NiPt3Sb4Sc4 (space group P-43m) by r²SCAN → me* 0.88 m_0
Cu3Au-type Pt3V, under uniaxial strain of +2% in the [111] direction, other dimensions fixed by r²SCAN (remark: doubtful) → average electron speed at the Fermi level 2.913 10⁵ m/s
Al4Cl4SSe3 (space group P1) by HSE06+D3 → calculated density 2.648 g/cm³, average nearest-neighbor distance ⟨dNN⟩ 2.190 angstrom, lattice parameter a 7.389 angstrom, length of lattice vector b 7.613 angstrom, unit-cell edge length c 7.501 angstrom, average bond length from S to its 3 closest atoms 2.304 angstrom
C5HfSi2Ta2 (space group P3m1) by r2SCAN+SOC → average volume per atom 13 Å^3/atom